gas-phase reaction AsH2(NEtMe) → AsH2(NHMe) + C2H4
functional: PBE0-D3(BJ)
remark: not checked against measurements
enthalpy of activation at 298 K (one step): 263.1 kJ/mol
single-step entropy of activation, ΔS‡, at 298 K and 1 bar: 1 J/(mol K)

clean (110) facet of W, reaction SiH(NMe2)3 → Si(NMe2)3* + H* (SiH(NMe2)3 = tris(dimethylamino)silane) at a full inhibitor layer of butanethiol (bound by BuSH → C4H9* + S* + ½ H2; 2.7 per nm²), less one molecule per cell,, 1.48 nm² surface unit cell
functional: optB88-vdW//r2SCAN+rVV10
remark: not checked against measurements; the inhibitors move aside, over an unknown barrier
reaction energy to the adsorbed products, relative to the separated reactants: -1.93 eV

Ru(0001) surface covered by disordered RuO2 with 3.8 OH/nm² (Ru native-oxide model), tricarbonyl(trimethylenemethane)ruthenium adsorbed on a full inhibitor layer of acetic acid (bound by AcOH + OH* → C2H3O2* + H2O; 3.8 per nm²), less one molecule per cell,, cell footprint 1.57 nm², gas pressure set to 10 Pa
functional: transition-state theory on optB88-vdW//r2SCAN+rVV10
remark: not checked against measurements; its electronic state is in doubt; one patch of a glass that a learned potential made; the reference layer relaxed to a lower form; with estimated vibrations
log10 of the fractional coverage of physisorbed or chemisorbed intact molecules in equilibrium with the gas at 250 °C, not counting reactions: -5.5

NH2 adsorbed on Ru(0001) precovered with 0.6 cymene per nm², 1.59 nm² cell, cymene: p-cymene
functional: rev-vdW-DF2
remark: this method missed its lab check on clean surfaces
formation energy w.r.t. NH3(g) + H2(g): -0.68 eV

dissociation of adsorbed SiHOH into adsorbed OH and SiH on the Si-terminated (112) surface of tetragonal WSi2
functional: rev-vdW-DF2
remark: this method missed its lab check
energy barrier for the surface reaction from the adsorbed initial state: 0.39 eV

wurtzite ZnO (P63mc, no. 186), zinc vacancy defect next to magnesium replacing zinc, charge -1, spin 1/2, about Cs symmetry, nucleus: Zn with 4 O at 1.96 to 1.99 Å, 3.56 Å from the atom with the most spin, mean of 2 alike
functional: PBEsol on HSE06 geometries
remark: the isotropic part lacks core polarization
⁶⁷Zn Fermi contact parameter a: -1.88 MHz
axial hyperfine parameter b(⁶⁷Zn) (where A∥ = a + 2b): -0.02 MHz

amorphous Al2O3 with 7.2 OH per nm², reaction O-H* + Hf(NO3)4 → O-Hf(NO3)3* + HNO3, 1.11 nm² cell, gas at 10 Pa
functional: transition-state theory on ωB97M-V//r2SCAN+rVV10
remark: r2SCAN+rVV10 missed its lab check on sticking probabilities; one patch of a glass that a learned potential made; other bonds change too; the slab has a lower form
log10 kr (reverse reaction, kr in s⁻¹) at 250 °C: 10.8
lg of the reactive collision probability at the surface at 250 °C: 0.0

elementary step *Si2H6 + *F → *SiH3SiH2 + *HF on the Si-terminated (011) surface of IrSi (b < a < c setting)
functional: harmonic transition-state theory on r2SCAN+rVV10//rev-vdW-DF2
remark: the same calculation in rev-vdW-DF2 missed its lab check on barriers; an adsorbate has partly split; the path may rise further; only an estimate, as no saddle converged
common logarithm of the rate constant of the back reaction in s⁻¹ per site, at 300 °C and unit coverages: 5.7

the gas-phase dissociation TaCl3I⁻ → TaCl3 + I⁻
functional: ωB97M-V//ωB97X-D3(BJ)
remark: not checked against measurements; a ground state's spin is unsure; spin-contaminated
0 K dissociation energy: 1.95 eV

amorphous InGaZnO4, In atom (neighbours O at 2.16, 2.18, 2.18, 2.24, 2.24 and 2.26 Å; nearest metal Ga at 2.97 Å; 2.87 Å from the defect) at interstitial H (charge 0; as H on metal; nearest metals Zn at 1.8 Å, Zn at 2.4 Å, Ga at 2.4 Å, In at 2.5 Å and In at 2.9 Å)
functional: r2SCAN
remark: a learned potential made the glass; this form is never the stable one in HSE06
s-orbital spin population in the atom's PAW sphere: -0.001 electrons
on-site p spin magnetisation within the PAW radius: -0.002 electrons
local d spin magnetization in the PAW sphere: -0.001 electrons

gaseous WOCl2
functional: ωB97M-V//ωB97X-D3(BJ)
GS spin multiplicity: 3

gas-phase addition Ta((CH3)3CN)(N(CH3)2)3 + SiH4 → TaH(SiH3NC(CH3)3)(N(CH3)2)3
functional: transition-state theory with Eckart tunneling on ωB97M-V//ωB97X-D3(BJ)
remark: not checked against measurements; may be far slower at low pressure
log10 of the per-collision reaction probability at 100 °C in the high-pressure limit: -11.7
log10 of the per-collision reaction probability at 200 °C in the high-pressure limit: -10.3
log10 of the per-collision reaction probability at 300 °C in the high-pressure limit: -9.3
log10 of the per-collision reaction probability at 400 °C in the high-pressure limit: -8.6

wurtzite AlN with 33.3% Mg and 16.7% Ta on the cation sublattice, cell relaxed to zero stress, single Al24Mg16Ta8N48 SQS, lowest-energy polarization inversion path found with no imposed uniformity, 48 f.u.
functional: r2SCAN+rVV10
remark: not checked against measurements; the saddle is unconfirmed
polarization switching barrier: 9.0 meV per formula unit

reaction NiCp(NO)(g) + 4 SiHCl3(g) + 4 H2(g) → NiSi(s) + CpH(g) + 3 SiCl2(g) + 6 HCl(g) + NH3(g) + H2O(g)
functional: rev-vdW-DF2
remark: this method missed its lab check, putting depositions too far uphill
E_elec(products) − E_elec(reactants): 4.68 eV
Gibbs reaction energy at 200 °C, all gases at 1 bar each: 2.42 eV
Gibbs reaction energy at 300 °C, all gases at 1 bar each: 1.89 eV
Gibbs reaction energy at 400 °C, all gases at 1 bar each: 1.37 eV

interstitial hydrogen in amorphous indium gallium zinc oxide (In:Ga:Zn = 4:1:1), 174-atom supercell, sample 6, EF at the CBM, referenced to ½H2
functional: HSE06 (relaxed in HSE06)
remark: a learned potential made the glass; not checked against measurements; includes a lasting rearrangement of the glass
energy of formation at the most favourable site as a hydroxyl group with two neighbouring trapped electrons (charge -1): -0.66 eV

Σ7 (41-50)[0001] symmetric tilt grain boundary in hcp Hf
functional: r2SCAN
remark: not checked against measurements; a lower structure may exist; the work of separation may be too high; may not be converged; may depend on the cell's size; the boundary is a wide layer
interfacial work of separation: 3.44 J/m^2